DFT results

r2SCAN+U predicts that Sr2PuCl8 in C2/m, monoclinic has a theoretical bandgap of 1.35 eV. r2SCAN predicts that La4Ga3 in R-3 has an average Bader volume of La of 25.7 Å3 and an average Bader volume of Ga of 31.0 Å3. r2SCAN+U gives CuSe3O9 in Cc, monoclinic an E_hull of 65 meV per atom and a D_calc of 3.66 g/cm^3. r2SCAN gives Nb3CuC in Cmcm, orthorhombic a number of electrons in occupied 4d states per Nb atom of 4.2, a centre of gravity of the occupied Nb 4d states with respect to the Fermi energy of -2.50 eV, a number of electrons in occupied 3d states per Cu atom of 9.6, a centre of gravity of the occupied Cu 3d states with respect to the Fermi energy of -3.55 eV, a number of electrons in occupied 2p states per C atom of 3.2 and a centre of gravity of the occupied C 2p states with respect to the Fermi energy of -4.26 eV.